DFT results

crystal & system & method & mean Born effective charge of Zr [e] & mean Born effective charge of O [e] \\
\hline
Pca2₁ ZrO$_{2}$ & (011) film, +1% epitaxial strain & r2SCAN+rVV10 & 5.37 & -2.69 \\